Simulation summary

r2SCAN gives Sc4CSe [C2/c, No. 15] a plasma frequency of 1.84 eV, a rms Fermi velocity of 1.88 ×10⁵ m/s, a resistivity times mean free path of 29.6 ×10⁻¹⁶ Ω m², a lowest plasma frequency of 1.27 eV, a highest plasma frequency of 2.19 eV and a resistivity times mean free path along best axis of 21.8 ×10⁻¹⁶ Ω m².